Computed values

EAM (force field) gives CuMo5 (Cmmm) (on the lattice of TiMo5) a softest optical mode frequency at q = 0 (negative if unstable) of 147.7 cm⁻¹.